Calculated properties

r2SCAN predicts that Y4GaSe3 [Cmcm] has a formation energy of -1.72 eV/atom.
r2SCAN predicts that Li5Mg2AlP4 [I-42m] has a formation energy of -0.87 eV/atom.
r2SCAN gives Ni5CoH3 [P31m, no. 157] a net magnetic moment of 0.00 μB/atom.
BSE on r2SCAN predicts that SO2 [Aea2, no. 41] has a linear dichroism of the S K edge of 0.88 Mb and a depth of the S K edge's first peak under the conduction band by the Bethe-Salpeter equation of 5.9 eV.
r2SCAN predicts that TiScN2 [R-3m, no. 166] has a least plasma energy over polarisations of 5.61 eV, a ratio of the second-greatest to the greatest of the three principal plasma energies of 1, a share of sunlight that a flat surface absorbs of 46 %, a transmittance of daylight through a film 200 nm thick of 1 %, a plasmonic quality −ε1/ε2 at 555 nm of 0.00 and a reflectance at 555 nm of 19 %.
r2SCAN gives the SnSe2 (0001) surface [P-3m1, no. 164] an ionization energy of 6.35 eV.
r2SCAN+rVV10 gives HfSc3N4 [Cmmm, no. 65] a density of 6.77 g/cm³, an energy above competing phases of -3 meV/atom, a cohesive energy of 7.08 eV/atom and a states at Fermi level of 0.14 per eV per atom.
r2SCAN gives ZnCu5Si [P4/mmm, no. 123] a density of 7.64 g/cm³, an energy above competing phases of 81 meV/atom, a cohesive energy of 3.67 eV/atom and a states at Fermi level of 0.27 per eV per atom.